DFT results

According to r2SCAN, Si: the Si(001) surface with 1 Ge and 2 Si added, structure 6ba5b3 has an energy relative to the starting structure of -1.29 eV.